DFT results

## rhombohedral scandium zinc aluminum oxide (ScZnAlO4) (R3m)
PBE results
remark: doubtful
direction-averaged hole mass mh (harmonic mean): 1.843 m_e